Computed values

Crystal & Space group & Functional & Result & experiment \\
\hline
Ga$_8$O$_5$(BO$_4$)(BO$_3$)$_3$ & Cm & r2SCAN & calculated E$_{gap}$ 3.58 eV & Ga8O5(BO4)(BO3)3 (C2/m): band gap = 4.46 eV (powder, sol-gel synthesis) \\
PtZnAl4 & I41/amd & r2SCAN & hyperbolic window width 0.00 eV; average interband dielectric loss factor ε″ over the 800–2500 nm band 17 & - \\